Simulation summary

r2SCAN+rVV10 run on Ga4InSb5 (space group R3m) finished: modulus of elasticity in shear = 31.2 GPa, Young's modulus = 78.3 GPa, negative ratio of transverse to axial strain = 0.25, density ρ = 5.61 g/cm3, bulk modulus (K) = 52.9 GPa, universal anisotropy index A^U = 0.44
r2SCAN+U run on Ca3Mo2O7 (space group Cc) finished: modulus of elasticity in shear = 67.6 GPa, Young's modulus = 177 GPa, negative ratio of transverse to axial strain = 0.31, density ρ = 4.62 g/cm3, bulk modulus (K) = 155 GPa, universal anisotropy index A^U = 0.38
r2SCAN run on LiCaGaF6 (space group P-31c) finished: modulus of elasticity in shear = 35.1 GPa, Young's modulus = 90.4 GPa, negative ratio of transverse to axial strain = 0.29, density ρ = 3.53 g/cm3, bulk modulus (K) = 71.1 GPa, universal anisotropy index A^U = 1.1
r2SCAN run on Al3AuLa3 (space group C2/m) finished: modulus of elasticity in shear = 20.3 GPa, Young's modulus = 53.8 GPa, negative ratio of transverse to axial strain = 0.32, density ρ = 6.12 g/cm3, bulk modulus (K) = 48.2 GPa, universal anisotropy index A^U = 1.8
r2SCAN run on BaCaRhIn2 (space group P4/mmm) finished: modulus of elasticity in shear = 24.7 GPa, Young's modulus = 63.8 GPa, negative ratio of transverse to axial strain = 0.29, density ρ = 5.76 g/cm3, bulk modulus (K) = 50.8 GPa, universal anisotropy index A^U = 2.4
r2SCAN+rVV10 run on Ba5In2Sb6 (space group Pbam) finished: modulus of elasticity in shear = 21.8 GPa, Young's modulus = 53.9 GPa, negative ratio of transverse to axial strain = 0.24, density ρ = 5.53 g/cm3, bulk modulus (K) = 34.0 GPa, universal anisotropy index A^U = 0.06; vs observed: density = 5.59 g/cm³ (orthorhombic, calculated from lattice parameters)
r2SCAN run on PrPtSi (space group I41md) finished: modulus of elasticity in shear = 42.6 GPa, Young's modulus = 114 GPa, negative ratio of transverse to axial strain = 0.34, density ρ = 9.30 g/cm3, bulk modulus (K) = 120 GPa, universal anisotropy index A^U = 0.07
r2SCAN+U run on Fe2Mg3O7 (space group Cmc21) finished: modulus of elasticity in shear = 78.5 GPa, Young's modulus = 202 GPa, negative ratio of transverse to axial strain = 0.29, density ρ = 4.21 g/cm3, bulk modulus (K) = 160 GPa, universal anisotropy index A^U = 0.12
r2SCAN run on BaIrRuSi2 (space group I-4m2) finished: modulus of elasticity in shear = 60.8 GPa, Young's modulus = 145 GPa, negative ratio of transverse to axial strain = 0.19, density ρ = 7.94 g/cm3, bulk modulus (K) = 65.8 GPa, universal anisotropy index A^U = 1.3
r2SCAN run on AgCuIn2S4 (space group I-42m) finished: modulus of elasticity in shear = 21.0 GPa, Young's modulus = 57.0 GPa, negative ratio of transverse to axial strain = 0.36, density ρ = 4.82 g/cm3, bulk modulus (K) = 67.1 GPa, universal anisotropy index A^U = 1.1
r2SCAN run on InO (space group I4/mmm) finished: modulus of elasticity in shear = 27.4 GPa, Young's modulus = 75.0 GPa, negative ratio of transverse to axial strain = 0.37, density ρ = 5.97 g/cm3, bulk modulus (K) = 96.3 GPa, universal anisotropy index A^U = 6.7
r2SCAN run on Pt4Sb4Ti2Zr (space group I-42m) finished: modulus of elasticity in shear = 50.6 GPa, Young's modulus = 134 GPa, negative ratio of transverse to axial strain = 0.33, density ρ = 9.98 g/cm3, bulk modulus (K) = 129 GPa, universal anisotropy index A^U = 0.27
r2SCAN run on SSiTh (space group I4/mmm) finished: modulus of elasticity in shear = 67.5 GPa, Young's modulus = 167 GPa, negative ratio of transverse to axial strain = 0.24, density ρ = 7.37 g/cm3, bulk modulus (K) = 108 GPa, universal anisotropy index A^U = 0.03; vs observed: SSiTh (tetragonal, P4/nmm): density = 7.42 g/cm³ (powder, calculated from X-ray cell)
r2SCAN run on Ti6IrP2 (space group P-62m) finished: modulus of elasticity in shear = 79.7 GPa, Young's modulus = 204 GPa, negative ratio of transverse to axial strain = 0.28, density ρ = 6.48 g/cm3, bulk modulus (K) = 155 GPa, universal anisotropy index A^U = 0.31
r2SCAN run on FeNi3 (space group R-3m) finished: modulus of elasticity in shear = 90.6 GPa, Young's modulus = 237 GPa, negative ratio of transverse to axial strain = 0.31, density ρ = 8.88 g/cm3, bulk modulus (K) = 206 GPa, universal anisotropy index A^U = 1.4
r2SCAN+rVV10 run on Ba2ScCl7 (space group P21) finished: modulus of elasticity in shear = 10.4 GPa, Young's modulus = 27.7 GPa, negative ratio of transverse to axial strain = 0.34, density ρ = 3.43 g/cm3, bulk modulus (K) = 27.4 GPa, universal anisotropy index A^U = 0.66
r2SCAN+rVV10 run on ZrTaTe4 (space group C2/m) finished: modulus of elasticity in shear = 22.8 GPa, Young's modulus = 55.0 GPa, negative ratio of transverse to axial strain = 0.21, density ρ = 7.49 g/cm3, bulk modulus (K) = 28.5 GPa, universal anisotropy index A^U = 1.4
r2SCAN run on Ca3MgO (space group Pm-3m) finished: modulus of elasticity in shear = 26.4 GPa, Young's modulus = 66.0 GPa, negative ratio of transverse to axial strain = 0.25, density ρ = 2.19 g/cm3, bulk modulus (K) = 44.1 GPa, universal anisotropy index A^U = 2.3
r2SCAN run on MgZr2N (space group R-3m) finished: modulus of elasticity in shear = 40.6 GPa, Young's modulus = 107 GPa, negative ratio of transverse to axial strain = 0.32, density ρ = 5.08 g/cm3, bulk modulus (K) = 97.5 GPa, universal anisotropy index A^U = 8.9
r2SCAN run on La2Ru2Zn15 (space group R-3m) finished: modulus of elasticity in shear = 51.8 GPa, Young's modulus = 132 GPa, negative ratio of transverse to axial strain = 0.28, density ρ = 7.95 g/cm3, bulk modulus (K) = 97.7 GPa, universal anisotropy index A^U = 0.11
r2SCAN run on BCu2Ir3Mg3 (space group P-62m) finished: modulus of elasticity in shear = 76.4 GPa, Young's modulus = 199 GPa, negative ratio of transverse to axial strain = 0.30, density ρ = 11 g/cm3, bulk modulus (K) = 167 GPa, universal anisotropy index A^U = 0.03
r2SCAN run on AgCu3 (space group P21/m) finished: modulus of elasticity in shear = 28.5 GPa, Young's modulus = 80.1 GPa, negative ratio of transverse to axial strain = 0.40, density ρ = 9.56 g/cm3, bulk modulus (K) = 138 GPa, universal anisotropy index A^U = 18
r2SCAN run on Cu2Se2Tl (space group I4/mmm) finished: modulus of elasticity in shear = 17.5 GPa, Young's modulus = 46.3 GPa, negative ratio of transverse to axial strain = 0.32, density ρ = 7.64 g/cm3, bulk modulus (K) = 42.3 GPa, universal anisotropy index A^U = 0.27
r2SCAN run on CaIn3Mg (space group I-4m2) finished: modulus of elasticity in shear = 25.5 GPa, Young's modulus = 64.1 GPa, negative ratio of transverse to axial strain = 0.26, density ρ = 5.08 g/cm3, bulk modulus (K) = 43.8 GPa, universal anisotropy index A^U = 0.25